{"formula": "KOCN", "sg": "R3m", "xc": "r2SCAN meta-GGA", "volume [Å³ per atom]": 19.8}
{"formula": "TbCoBeSi", "sg": "Cmcm", "xc": "DFT (PBE)", "volume [Å³ per atom]": 15.5}